DFT results

PBEsol run on ordered Ta₀.₅Nb₀.₅As₀.₅P₀.₅ in Imm2, ε_biax = +0.5% in the (100) plane finished: volume per atom = 17 Å^3/atom
PBE run on BAlSb2 in R3m finished: volume per atom = 24 Å^3/atom